Computed values

Er2Ru3Si5 in Ibam by r2SCAN → ⟨q_Bader⟩(Er) 1.66 e, ⟨q_Bader⟩(Ru) -1.20 e, ⟨q_Bader⟩(Si) 0.06 e
monoclinic hexavanadium tridecaoxide in C2/m, monoclinic by r2SCAN+U (remark: metallic, and in good metals electrons carry most of the heat) → bulk modulus divided by modulus of rigidity 2.41, v_l 8.38 km/s, transverse wave speed c_T 4.33 km/s, Debye-averaged speed of sound 4.85 km/s, Debye temperature 641 K, minimum lattice thermal conductivity κ_min 1.9 W/(m·K)
hexagonal Mg3Ir2CuIn3 in P-62m, hexagonal by r2SCAN → Cu–In nearest-neighbor distance 2.69 Å, Ir–In nearest-neighbor distance 2.75 Å, Mg–Ir nearest-neighbor distance 2.84 Å
Mo5Si3 in P63/mcm by r2SCAN → unscreened intraband plasma energy 3.31 eV, lowest of the three principal unscreened plasma energies 2.85 eV, percentage of solar radiation absorbed by an opaque slab 40 %, light transmittance τ_v of a 10 nm layer 21 %, interband ε_2 averaged over 800–2500 nm 50
rhombohedral YHfZn17 in R3m, rhombohedral by r2SCAN → colour parameter L* 81, colour parameter a* 2, CIE 1976 b* coordinate -3, chroma in the CIE L*a*b* colour space 4
orthorhombic Pt3Zn2Al in Cmmm, orthorhombic by r2SCAN → Pt–Al nearest-neighbor distance 2.62 Å, Pt–Zn nearest-neighbor distance 2.63 Å
tetragonal Mg4Au5Ga in P4/mmm, tetragonal by r2SCAN → plasma frequency ω_p 7.41 eV, RMS Fermi velocity 11.5 ×10⁵ m/s, electrical resistivity times electron MFP 10.8 ×10⁻¹⁶ Ω m², lowest Drude plasma frequency 6.97 eV, largest principal plasma frequency 7.62 eV, product of bulk resistivity and mean free path (ρ_0λ) along the optimal axis 10.3 ×10⁻¹⁶ Ω m²
monoclinic CaRhZn11 in C2/m, monoclinic by r2SCAN → volume-specific absorption cross-section σ_abs/V of a small sphere in H₂O (400–700 nm) 15 μm²/μm³, volume-specific absorption cross-section σ_abs/V of a small sphere in H₂O (700–1350 nm) 3.0 μm²/μm³
tetragonal Zr2InAl2 in P4/mbm, tetragonal by r2SCAN → electron occupation of the 4d subshell per zirconium atom 3.2, occupied Zr 4d band center relative to the Fermi level -1.96 eV, electron occupation of the 5s subshell per indium atom 0.9, occupied In 5s band center relative to the Fermi level -6.85 eV, electron occupation of the 5p subshell per indium atom 2.3, occupied In 5p band center relative to the Fermi level -3.31 eV
hexagonal Ti6GeSi2 in P-62m, hexagonal by r2SCAN → V_zz at the Ge nucleus -3.54 ×10²¹ V/m², asymmetry parameter η of the Ge EFG tensor 0.00, magnitude of the Ge quadrupole coupling constant 16.8 MHz, max. NQR freq. (Ge) 2.79 MHz, V_zz at the Si nucleus 3.36 ×10²¹ V/m², asymmetry parameter η of the Si EFG tensor 0.00
monoclinic Ba3Bi2S7 in C2/m, monoclinic by HSE06 → calculated energy band gap 2.43 eV
ZnCrRhO4 in Imma by r2SCAN+U → bulk modulus 200 GPa
monoclinic Ni7Pt4Ge in Cm, monoclinic by r2SCAN → magnetization 0.44 T, spin polarization at E_F -52 %
cubic AcUN3 in Pm-3m, cubic by HSE06 → calculated energy band gap 2.11 eV
rhombohedral ZrV(PO4)3 in R3c, rhombohedral by r2SCAN shifted to the HSE06 gap → long-wavelength index of refraction 1.97, ε_∞ 3.88, index of refraction at 589 nm 2.17, birefringence Δn at long wavelengths 0.061, optical birefringence at 589 nm 0.098, optical absorption edge at 1 μm⁻¹ (direct transitions only) 2.64 eV
tetragonal Zr2PtZn in P4/mmm, tetragonal by r2SCAN → colour parameter L* 80, colour parameter a* -1, CIE 1976 b* coordinate 11, chroma in the CIE L*a*b* colour space 11
rhombohedral Mg2Zr2Zn15 in R-3m, rhombohedral by r2SCAN → calculated energy band gap 0.00 eV
monoclinic Ag3Sc2GeSe6 in C2/m, monoclinic by r2SCAN → electron occupation of the 4d subshell per silver atom 9.9, occupied Ag 4d band center relative to the Fermi level -3.57 eV, electron occupation of the 3d subshell per scandium atom 1.6, electron occupation of the 4s subshell per germanium atom 1.7, occupied Ge 4s band center relative to the Fermi level -7.40 eV, electron occupation of the 4p subshell per germanium atom 2.0
monoclinic CuAg2Zn6 in C2/c, monoclinic by r2SCAN → Cu–Zn nearest-neighbor distance 2.47 Å, nearest-neighbour spacing d(Zn–Zn) 2.55 Å, Ag–Zn nearest-neighbor distance 2.64 Å
Sr4N2Te in Cmcm by r2SCAN+rVV10 → calculated energy band gap 0.57 eV
trigonal LiTl2IrCl6 in P-3m1, trigonal by r2SCAN + spin-orbit coupling → r2SCAN E_g w/ SOC 1.95 eV
monoclinic Sr(BF4)F in C2/c, monoclinic by r2SCAN (remark: elastically unstable) → second-order elastic constant C11 54.8 GPa, second-order elastic constant C12 2.9 GPa, second-order elastic constant C13 25.5 GPa, second-order elastic constant C22 2.9 GPa, second-order elastic constant C23 1.8 GPa, second-order elastic constant C33 36.5 GPa
vlasovite (Na2ZrSi4O11) in C2/c, monoclinic by r2SCAN → ⟨q_Bader⟩(Na) 0.90 e, ⟨q_Bader⟩(Zr) 2.80 e, ⟨q_Bader⟩(Si) 3.34 e, ⟨q_Bader⟩(O) -1.63 e
tetragonal Ba2Mg3AgBi4 in P-4m2, tetragonal by r2SCAN+rVV10 → Mg–Bi nearest-neighbor distance 2.85 Å, Ag–Bi nearest-neighbor distance 2.99 Å, Ba–Bi nearest-neighbor distance 3.81 Å
tetragonal Ni3Ir in I4/mmm, tetragonal by r2SCAN → volume dependence of the magnetic moment, ∂ln m/∂ln V 1.66, incompressibility K 243 GPa
tetragonal Sc4NiAg3 in P4/mmm, tetragonal by r2SCAN → bulk modulus 95 GPa
orthorhombic Ca3Ir3Zn in Cmcm, orthorhombic by r2SCAN → total DOS at the Fermi energy calculated with SOC 0.51 per eV per atom, E_coh with spin-orbit coupling 4.33 eV atom⁻¹
monoclinic Ba2Zn2Ga3 in C2/m, monoclinic by r2SCAN → volume-specific absorption cross-section σ_abs/V of a small sphere in H₂O (400–700 nm) 16 μm²/μm³, volume-specific absorption cross-section σ_abs/V of a small sphere in H₂O (700–1350 nm) 6.0 μm²/μm³
monoclinic K2H2Se in C2/c, monoclinic by HSE06 → calculated minimum direct energy gap 4.56 eV, calculated band gap with SOC 4.47 eV
delafossite EuCuO2 by r2SCAN+U → reflection dip wavelength λ_dip 630 nm, reflectance at the dip minimum 9 %
SnGeSe2 in Pmc21 by HSE06 → calculated energy band gap 1.13 eV
tetragonal Mn2Rh5SiB2 in P4/mbm, tetragonal by r2SCAN → magnetization M 0.00 μB/atom